Crystal & Symmetry & System & Theory & Result \\
\hline
orthorhombic Co1 Ge1 Ni1 Si1 & #26 & - & MACE-MPA-0 (machine-learned potential) & volume 12.6 Å^3/atom \\
NaLiBa2H6 & Fm-3m & Pb substituting for Na, 1 in 4 & revPBE & ΔE$_{sub}$ 3.39 eV \\